DFT results

LaFe4Sb12 (No. 204)
functional: DFT (r2SCAN)
5d orbital population per La atom (occupied states): 2.2
DOS-weighted average of E − E_F over occupied La 5d states: -3.38 eV
4f orbital population per La atom (occupied states): 0.3
DOS-weighted average of E − E_F over occupied La 4f states: -1.51 eV
3d orbital population per Fe atom (occupied states): 7.1
DOS-weighted average of E − E_F over occupied Fe 3d states: -1.65 eV

Ca4TiTa3N8 (No. 166)
functional: DFT (r2SCAN)
V/N: 11.9 Å³/atom

ScHfB4 (No. 71)
functional: DFT (r2SCAN)
average net Bader charge per Sc atom: 1.57 e
average net Bader charge per Hf atom: 1.71 e
average net Bader charge per B atom: -0.82 e

Ti2Co3Pt3 (No. 47)
functional: DFT (r2SCAN)
interband ε_2 averaged over 800–2500 nm: 22

GeV4Se8 (No. 119)
functional: DFT (r2SCAN)
Drude plasma frequency: 1.37 eV
root-mean-square Fermi velocity: 1.96 ×10⁵ m/s
ρλ: 93.5 ×10⁻¹⁶ Ω m²
lowest plasma frequency ω_p: 1.29 eV
ħω_p (max): 1.40 eV
resistivity scaling figure of merit ρλ for the best axis: 77.9 ×10⁻¹⁶ Ω m²

La5Co2Sb (No. 140)
functional: DFT (r2SCAN)
avg. Bader vol. (La): 27.0 Å3
avg. Bader vol. (Co): 26.0 Å3
avg. Bader vol. (Sb): 41.8 Å3

Sr3Pd2Sn4 (No. 12)
functional: DFT (r2SCAN)
absorption cross section per particle volume (C_abs/V) for a small sphere immersed in water, 400 to 700 nm: 16 μm²/μm³
absorption cross section per particle volume (C_abs/V) for a small sphere immersed in water, 700 to 1350 nm: 3.6 μm²/μm³

C19H14Cl3N2ORh (No. 2)
functional: r2SCAN+rVV10
avg. Bader vol. (N): 14.1 Å3
avg. Bader vol. (H): 6.1 Å3
avg. Bader vol. (Rh): 17.4 Å3
avg. Bader vol. (C): 9.9 Å3
avg. Bader vol. (O): 18.8 Å3
avg. Bader vol. (Cl): 31.6 Å3

K3Lu(PO4)2 (P21/m)
functional: DFT (r2SCAN)
elastic modulus c11: 65.6 GPa
elastic modulus c12: 27.7 GPa
elastic modulus c13: 18.9 GPa
elastic modulus c22: 153 GPa
elastic modulus c23: 32.5 GPa
elastic modulus c33: 116 GPa

Ga3O3(PO4) (No. 160)
functional: r2SCAN + spin-orbit coupling
valence-band spin splitting Δ_v: 0.00 meV
spin splitting of the conduction band: 0.00 meV

FePt2Au (No. 166)
functional: DFT (r2SCAN)
magnitude of the spin contribution to the iron magnetic moment in the presence of SOC: 3.29 Bohr magnetons
magnitude of the spin contribution to the platinum magnetic moment in the presence of SOC: 0.31 Bohr magnetons

Pu2TiF8 (No. 12)
functional: r2SCAN+U
energy above the hull (EAH): 95 meV atom⁻¹
ρ: 6.83 g/cc
formation energy with SOC: -3.853 eV/atom

Fe6NiGaN2 (No. 225)
functional: DFT (r2SCAN)
closest Fe–N contact distance: 1.89 angstrom
closest Fe–Ga contact distance: 2.67 angstrom
closest Fe–Ni contact distance: 2.67 angstrom

YZr3Zn4 (R-3m)
functional: DFT (r2SCAN)
interband ε_2 averaged over 800–2500 nm: 28

Hf2MnFe5B2 (P4/mbm)
functional: DFT (r2SCAN)
net magnetic moment μ: 1.01 μ_B/atom

AlVO3 (P21/m)
functional: DFT (r2SCAN)
mean V spin magnetic moment including the spin polarization it induces: 1.9 Bohr magnetons

C16H12N4O4Zn (No. 15)
functional: r2SCAN+rVV10
elastic modulus c11: 80.2 GPa
elastic modulus c12: 27.8 GPa
elastic modulus c13: 30.8 GPa
elastic modulus c22: 38.6 GPa
elastic modulus c23: 20.9 GPa
elastic modulus c33: 24.2 GPa

Sc3NiIr2Al3 (No. 189)
functional: DFT (r2SCAN)
ρ × λ (worst axis): 32.3 ×10⁻¹⁶ Ω m²

Ac2H4Se (No. 166)
functional: r2SCAN shifted to the HSE06 gap
n_o(589 nm): 2.47
index of refraction along c at a wavelength of 589 nm: 2.45

Zr2Pt2Zn15 (No. 166)
functional: DFT (r2SCAN)
electric field gradient V_zz at Zr: -3.58 ×10²¹ V/m²
asymmetry parameter of the electric field gradient at Zr: 0.00
Zr quadrupolar coupling constant C_Q (absolute value): 15.3 MHz
highest Zr NQR frequency: 4.58 MHz

Ba2AlAmO5 (No. 4)
functional: r2SCAN shifted to the HSE06 gap
n (λ = 589 nm, E at 51° to a): 1.90
n_b(589 nm): 2.30
n (λ = 589 nm, E at 24° to c): 2.35

BiAsO3 (No. 14)
functional: DFT (r2SCAN)
average net Bader charge per Bi atom: 1.96 e
average net Bader charge per As atom: 1.74 e
average net Bader charge per O atom: -1.24 e

TaFe4In (No. 216)
functional: DFT (r2SCAN)
Ta local moment: -0.88 Bohr magnetons
Fe local moment: 2.45 Bohr magnetons
In local moment: -0.07 Bohr magnetons

Hf3Nb2Sn3 (No. 193)
functional: DFT (r2SCAN)
5d orbital population per Hf atom (occupied states): 3.1
DOS-weighted average of E − E_F over occupied Hf 5d states: -2.14 eV
4d orbital population per Nb atom (occupied states): 4.4
DOS-weighted average of E − E_F over occupied Nb 4d states: -2.22 eV
5s orbital population per Sn atom (occupied states): 1.2
DOS-weighted average of E − E_F over occupied Sn 5s states: -8.51 eV